Task: estimate the r2SCAN+rVV10 result for a free-standing ZrO2 slab (parent phase: polar orthorhombic Pca21, orientation: (101), cation layers: 8) (polar direction [001], 1×2 periodicity, adsorbed F⁻ (positive face) and F substituting for lattice O (negative face), each at 3 per 74 Å² cell) (remark: not checked against measurements; includes the effect of the field from its faces' net charge).
Answer: excess energy per surface area (mean of both faces, relative to the crystal and free HF and H2O at 0 K) 0.984 J/m², energy relative to the bulk monoclinic (P21/c) phase and free HF and H2O at 0 K 319.4 meV per cation and energy change from the bare film (per pair of charges put on the faces, taking up HF and giving off H2O, negative if favorable) -3.577 eV

Q: What does r2SCAN+rVV10 give for a free-standing Hf0.5Zr0.5O2 slab (parent phase: polar orthorhombic Pca21, orientation: (111), cation layers: 5) (polarization along c, alternating Hf/Zr cation planes, 45 Å² surface cell with 1 O added per face in a peroxo configuration) (remark: not checked against measurements; includes the effect of the field from its faces' net charge)?
A: The excess energy per surface area (mean of both faces, relative to the crystal and free O2 at 0 K) is 1.691 J/m², the energy relative to the bulk monoclinic (P21/c) phase and free O2 at 0 K is 517.7 meV per cation and the energy change from the bare film (per O added as a peroxide, taking up O2, negative if favorable) is 0.081 eV.

Task: estimate the r2SCAN on r2SCAN+rVV10 geometries result for a free-standing (100) slab of tetragonal (P42/nmc) HfO2 with 6 cation layers (Miller indices referred to a 3.6 × 3.6 × 5.2 Å cell, clean surface) (remark: not checked against measurements; the film left that phase as it relaxed, and what it became depends on the search).
Answer: excess energy per surface area (mean of both faces, relative to the crystal) 1.318 J/m², energy relative to the bulk monoclinic (P21/c) phase 651.7 meV per cation and magnitude of the difference between its faces' vacuum levels 0.00 eV